At the r2SCAN meta-GGA level, BaAgZn (space group P63/mmc, No. 194) shows a shear modulus of 8.5 GPa, a Young's modulus of 23.6 GPa, a Poisson ratio of 0.39, a density of 5.95 g/cm³, a hydrostatic bulk modulus of 32.7 GPa and a universal anisotropy index of 0.58.
At the r2SCAN meta-GGA level, Nb5Pd4P4 (space group I4/m, No. 87) shows a unscreened plasma energy of free electrons of 2.61 eV, a least unscreened plasma energy over polarisations of 2.56 eV, a lowest plasmon of 21.36 eV, a sunlight absorbed by an opaque piece of 44 %, a daylight through a 10 nm film of 22 % and a width of hyperbolic range of 0.00 eV.
At the r2SCAN meta-GGA level, Mg2In9Sn (space group P4/mmm, No. 123) shows a permittivity at 633 nm (ε1) of -44 and a permittivity at 633 nm (ε2) of 16.
At the r2SCAN shifted to the HSE06 gap level, K3Gd(BO3)2 (space group Pnnm) shows a refractive index at 589 nm (along a) of 1.63, a refractive index at 589 nm (along b) of 1.67 and a refractive index at 589 nm (along c) of 1.67.